First-principles data

[r2SCAN on HSE06 geometries] theta-aluminium oxide, vacancy–vacancy defect pair (V_{O}–V_{Al}), charge +2, spin 3/2, on the Al site with 4 O at a mean 1.77 Å and the O site with 3 Al at a mean 1.83 Å, about Cs symmetry, nucleus: Al with 4 O at 1.76 to 1.79 Å, 5.98 Å from the atom with the most spin, mean of 2 alike (remark: the ground state is unsure; the isotropic part lacks core polarization): isotropic ²⁷Al hyperfine coupling a = -4.73 MHz, axial ²⁷Al hyperfine coupling b (A∥ = a + 2b) = 0.32 MHz
[DD-PBE0 on HSE06 geometries] wurtzite aluminium nitride (P63mc), interstitial aluminum, charge 0, spin 1/2, about Cs symmetry, nucleus: Al with 3 N at 1.89 to 1.94 Å and 1 Al at 2.30 Å, with the most spin (remark: the isotropic part lacks core polarization): isotropic ²⁷Al hyperfine coupling a = 155 MHz, axial ²⁷Al hyperfine coupling b (A∥ = a + 2b) = 14.6 MHz